{"formula": "the transition state of the gas-phase abstraction Al(C2H5)3 + O → Al(C2H4)(C2H5)2 + OH", "case": "triplet path", "xc": "ωB97X-D3(BJ)", "sum of atomic spin populations over the first reactant": 1.41}